Simulation summary

Compound & System & Theory & Remark & Result \\
\hline
OH-terminated α-cristobalite SiO2(101) bearing 4.9 single Si–OH groups per square nanometer & surface O atom (bonded to H and Si, and to Hf of the adsorbate; 0.1 Å above the adsorbate-free surface's top heavy atom) beside the adsorbed product of the step B-O-H* + HfCl4 → B-O-HfCl3* + HCl (earlier: BCl3 binds at O-H and loses Cl as HCl, then H2O replaces the grafted group's Cl with OH, releasing HCl (twice)), adsorbed at an areal density of 0.61/nm² & r2SCAN ΔSCF on r2SCAN+rVV10 geometries & its lab check passed, but had no case like this; the product may have lower forms & oxygen 1s ionisation energy referred to the adsorbate-free surface's vacuum level after calibration against a single measured line 539.12 eV; ΔEB(O 1s) relative to the substrate line 1.15 eV; initial-state contribution to the O 1s core-level shift relative to the substrate peak 1.06 eV; relaxation contribution to the O 1s chemical shift with respect to the substrate peak 0.09 eV \\
low-density a-InGaZnO4 (ρ = 5.24 g/cm³) & O atom (bonded to 1 In and 2 Zn; 3.20 Å from the defect) at an O vacancy holding one H (charge -1; as H on metal; the missing O was bonded to 2 In and 2 Zn; nearest metals Zn at 2.1 Å, In at 2.2 Å, In at 2.3 Å, Zn at 2.3 Å and Ga at 3.4 Å) & LAK on r2SCAN geometries & such values missed their lab check; a learned potential made the glass; it may ionize in a larger cell; metals trap two of the electrons, and in HSE06 such forms are almost never as stable as charge +1 & electric quadrupole coupling constant C_Q of the O-17 nucleus 4.13 MHz \\